langasite-type Ca3Al3NbSi2O14 was studied in DFT-r2SCAN, where its energy offset between the first and second valence bands equals 0.00 eV.
Within r2SCAN+rVV10 shifted to the HSE06 gap, CsSbS6 (P2_1/c) is found to have a refractive index extrapolated to infinite wavelength of 2.38, an electronic contribution to the dielectric constant of 5.68, an index of refraction at 589 nm of 2.61, a zero-frequency electronic birefringence Δn(0) of 0.274, a 589 nm birefringence of 0.417 and a direct absorption onset at α = 1 μm⁻¹ of 2.43 eV.
CsCuICl6 (P1) was studied in r2SCAN+rVV10, where its ΔHf equals -0.93 eV/atom.
LaRhBi (Pnma) was studied in DFT-r2SCAN, where its lightness in the CIE L*a*b* color space equals 72, its CIE a* equals -3, its CIE b* equals -1 and its colour coordinate C* (CIELAB) equals 3.
Within DFT-HSE06, CsCeCr2O8 (C2/m) is found to have a calculated VBM–CBM gap of 1.92 eV.
Ca3P4O13 (C2/c) was studied in r2SCAN shifted to the HSE06 gap, where its direct absorption onset at α = 1 μm⁻¹ equals 7.99 eV, its calculated blueshift of the absorption onset from the bandgap equals 0.76 eV, its direct absorption onset at α = 10 μm⁻¹ equals 8.70 eV, its α_direct at λ = 589 nm equals 0.00 per μm and its ideal solar cell efficiency η (thickness L = 0.5 μm, direct absorption) equals 0.0 %.
Within DFT-r2SCAN, ordered Mg0.8Zn0.2Pt3 (P4/mmm) is found to have a density of states at the Fermi energy of 0.93 per eV per atom.
Within DFT-r2SCAN, RbMnH3 (P63/mmc) (remark: With all its spins parallel, the crystal lies 34 meV per spin above this order in r2SCAN, which is far less than in the model. So its spins don't follow the model, and none of these values can be relied on) is found to have a magnetic transition temperature from mean-field theory (MFT) of 863 K and a Curie–Weiss θ of -911 K.